Calculated properties

crystal, symmetry, system, functional, result
HfZrO4, Pc, "-1.5% biaxial strain in the (001) plane, other dimensions held", r²SCAN, calculated band-gap energy 4.59 eV
hexagonal Ag1 Au3 Cu1 In1, P-6m2, at 2.5 GPa, PBEsol, a 4.548 angstrom; c-axis length 5.557 angstrom; volumetric mass density 14.63 g/cc; ⟨d_NN⟩ 2.648 angstrom; mean first-shell distance ⟨R⟩ for the Au site 2.918 angstrom